Simulation summary

Q: What does PET-OMAD-S+D3(BJ) (machine-learned potential) give for the (010) surface of CaYCuTe3 (space group P21/m) (4.2 Å film)?
A: The specific surface energy is 0.80 J/m².

Task: estimate the r²SCAN+D3(BJ) result for AgCuIn2Se4 (space group I-42m).
Answer: volume per atom 25.8 Å³ per atom

Task: estimate the PBEsol result for Sc substituting for Zr in ZrTe (space group P-6m2) (1 in 18).
Answer: electronic density of states near the Fermi level (within about 0.4 eV) 0.341 states/eV per atom

Q: What does v2-sregTM give for MgSc3S (space group Pm-3m)?
A: The electronic density of states near the Fermi level (within about 0.4 eV) is 0.823 states/eV per atom.

Q: What does r²SCAN+rVV10 give for β-Mn2V2O7 (space group C2/m)?
A: The magnetization M is 0.91 μ_B/atom.

Task: estimate the r2SCAN result for a neutral Mo vacancy in BaMo6Te8 (space group R-3) (30-atom cell) (remark: doubtful: the average over energy may be far from the value at the Fermi level itself, and can even change the other way).
Answer: electronic density of states near the Fermi level (within about 0.4 eV) 0.358 states/eV per atom

Task: estimate the HSE06 result for BaHOBr (space group Pnma).
Answer: formation energy per atom -2.15 eV per atom

Q: What does PBEsol give for Ag8As (space group I4/mmm)?
A: The lowest q = 0 optical phonon frequency ν_opt (minus sign if imaginary) is 80.07 cm-1.

Task: estimate the PBEsol result for a neutral Co-site vacancy in ZrTaCo4 (space group F-43m) (supercell of 24 atoms).
Answer: electronic density of states near the Fermi level (within about 0.4 eV) 1.344 states/eV per atom, total spin moment ms of the cell 0.000 Bohr magnetons and highest spin magnetic moment among all atomic sites 0.000 Bohr magnetons

Task: estimate the r2SCAN result for PdCo2RhO6 (space group R3).
Answer: highest spin magnetic moment among all atomic sites 2.629 Bohr magnetons

Q: What does MS0 give for a (110)-oriented film of BaCa2Mg (film thickness ~12 Å, plane indexed on the ordered lattice, La replacing the outermost Ca atoms)?
A: The work function Φ is 2.65 eV.

Q: What does PBEsol give for Ru2IrCo2 (space group R3m)?
A: The electronic density of states near the Fermi level (within about 0.4 eV) is 1.333 states/eV per atom, the degree of spin polarisation around EF is -6.26 % and the highest spin magnetic moment among all atomic sites is 1.179 Bohr magnetons.

Task: estimate the SevenNet-l3i5 (machine-learned potential) result for Pt3Pd3Ge2Si (space group P-6).
Answer: Hill shear modulus 22.50 GPa, isotropic Young's modulus in the Voigt–Reuss–Hill (VRH) scheme 64.62 GPa, C11 207.3 GPa, C12 161.8 GPa, C13 150.6 GPa and C33 183.2 GPa

Q: What does evGW0@r²SCAN give for CsRbSe (space group P4/nmm)?
A: The calculated bandgap energy is 3.18 eV.

Q: What does PBEsol give for a neutral Fe-site vacancy in FeCoGa2 (space group P4/mmm) (32-atom cell, μi = μi(pure element))?
A: The defect formation enthalpy ΔHf is 0.35 eV.

Q: What does MS-PBEl give for the (110) surface of SrCaSi (space group F-43m) (12.9 Å film)?
A: The ionization potential is 3.02 eV.

Q: What does r2SCAN give for LuScTa2O8 (space group C2)?
A: The unit cell dimension a is 6.850 Å, the cell length b is 10.72 Å and the unit cell dimension c is 4.993 Å.

Q: What does PBEsol give for the (010) facet of ScPdAg (space group Cmcm) (13.7 Å thick layer)?
A: The electronic density of states near the Fermi level (within about 0.2 eV) is 0.679 states/eV per atom.

Task: estimate the LDA result for the (010) surface of CoPS (space group P21/c) (13.4 Å film).
Answer: work function Φ 5.01 eV

Q: What does r2SCAN give for a Ru-for-Ti substitution in AlB2-type TiB2 (on 1 of 8 sublattice sites)?
A: The unit cell dimension a is 3.028 Å, the unit cell dimension c is 3.208 Å, the average of the 12 shortest interatomic distances from the doping site is 2.388 Å and the change in cell volume per atom is -0.235 %.

Q: What does SCAN+rVV10 give for Y2Pt3PdGa2 (space group P3m1)?
A: The electronic density of states near the Fermi level (within about 0.4 eV) is 0.476 states/eV per atom.

Q: What does PBEsol give for a Fe-for-Zn substitution in Cu2ZnSnS4 (space group I-4) (on 1 of 4 sublattice sites)?
A: The ΔE_sub is 1.13 eV.

Q: What does LDA give for the (001) facet of rock salt AgF (9.8 Å thick layer) (remark: doubtful: it includes the strain energy of another functional's geometry)?
A: The specific surface energy is 0.36 J/m².

Q: What does r²SCAN+SOC give for the (100) facet of SrPdP (space group I4_1md) (10.5 Å thick layer)?
A: The electronic density of states near the Fermi level (within about 0.2 eV) is 0.520 states/eV per atom.

Task: estimate the PBEsol+DMFT result for a neutral Sc vacancy (7-fold site) in Sc4IrNi2 (space group R-3m) (28-atom cell).
Answer: max. long-lived d moment (PM state) 0.051 Bohr magnetons and largest instantaneous d-shell magnetic moment 1.012 Bohr magnetons

Q: What does HSE06 give for a neutral Ca vacancy in Ca2TiVO6 (space group C2/m) (40-atom cell)?
A: The electronic density of states near the Fermi level (within about 0.4 eV) is 0.001 states/eV per atom, the total spin moment ms of the cell is 2 Bohr magnetons and the highest spin magnetic moment among all atomic sites is 0.777 Bohr magnetons.

Q: What does SevenNet-l3i5 (machine-learned potential) give for neutral antisite Al on the As sublattice (site 1 of 3) in In6AlP4As3 (space group Cm) (42-atom cell, μi = μi(pure element))?
A: The defect formation enthalpy ΔHf is 1.74 eV.

When undoped Li2O (Fm-3m) is measured, the band gap is 8.0 eV (single crystal).
Q: What does PBEsol0 give for a H-for-O substitution in antifluorite Li2O (on 1 of 16 sublattice sites)?
A: The calculated widest gap in the density of states around EF is 6.339 eV, the calculated electronic gap between occupied and empty levels is 0.000 eV, the total spin moment ms of the cell is 1 Bohr magnetons and the highest spin magnetic moment among all atomic sites is 0.022 Bohr magnetons.

Q: What does HSE12s give for SmCrO4 (space group I41/amd)?
A: The magnetization M is 1.00 μ_B/atom.

Task: estimate the rVV10 result for a 2D sheet of Hf2PtSe4Te2 (space group Cm) (1 monolayer) (remark: doubtful).
Answer: electron affinity (EA) 4.73 eV

Q: What does evGW0@r²SCAN give for a neutral Ge-site vacancy (site 1 of 2) in GeNO2 (space group Pm) (supercell of 32 atoms)?
A: The calculated electronic gap between occupied and empty levels is 3.739 eV.

Q: What does PBEsol give for a neutral Sn-site vacancy (next to 1 Ge, 1 Si and 2 Sn) in Sn3Ge2Si7 (space group Cm) (supercell of 36 atoms)?
A: The electronic density of states near the Fermi level (within about 0.4 eV) is 0.148 states/eV per atom.